Computed values

crystal	symmetry	functional	remark	formation energy [eV per atom]	observed
hexagonal Pd4GeHf	P-6m2	PBE+rVV10L	doubtful: it includes the strain energy of another functional's geometry	-0.52	-
tetragonal Sr2HfSnO6	P4/mmm	DFT (r2SCAN)	-	-3.11	-
monoclinic TiSn2PtS8	P2/m	PBE+D3(BJ)	-	-0.71	-
orthorhombic NbW2IrO8	Cmmm	DFT-PBE	-	-1.81	-
monoclinic FeMoPPb	Pm	DFT (r2SCAN)	doubtful: it includes the strain energy of another functional's geometry	0.11	-
orthorhombic ZrHf2Nb2N5	Imm2	DFT-PBE	-	-1.40	-
rhombohedral Cd4BeTe5	R3m	DFT-PBEsol	-	-0.32	-
trigonal TaSi3C4	P3m1	rev-vdW-DF2	-	-0.08	-
orthorhombic MgScGaO4	Imma	DFT-PBEsol	-	-2.78	-
VHf2Se6	P-3m1	rev-vdW-DF2	-	-1.09	-
trigonal CoRuCu	P3m1	DFT-PBEsol	-	0.22	-
Sc5Al2N7	C2/m	DFT-PBEsol	-	-1.80	-
trigonal NiAuCo2In2	P3m1	BLYP	-	0.16	-
cubic Rb2WHgF6	Fm-3m	vdW-DF-cx	doubtful: it includes the strain energy of another functional's geometry	-2.31	-
rhombohedral Mg2TiGeO6	R3	revTPSS	doubtful: it includes the strain energy of another functional's geometry	-2.58	-
Ba2SrSO6	Fm-3m	WC	doubtful: it includes the strain energy of another functional's geometry	-2.26	-
rhombohedral Mg2HfGeO6	R3	SevenNet-0 (machine-learned potential)	-	-2.66	-
trigonal YInN2	P-3m1	PET-MAD-S 1.6+D3(BJ) (machine-learned potential)	-	-1.05	-
tetragonal Cu2Mn2AsSb	P4mm	MACE-MPA-0 (machine-learned potential)	not the ground state	0.04	-
BiFePbO5	C2/m	PBE+U	-	-1.40	-
tetragonal SrPbZr2O6	P4/mmm	optB88-vdW	doubtful: it includes the strain energy of another functional's geometry	-3.25	-
C40 NbSi2	-	DFT-PBEsol	-	-0.66	formation enthalpy = -32.1 kcal/mol (298 K)
YNbO4	P4/nbm	DFT-PBE	doubtful: it includes the strain energy of another functional's geometry	-3.16	-
LiAg2Sn	P42/mmc	DFT-PBEsol	-	-0.16	-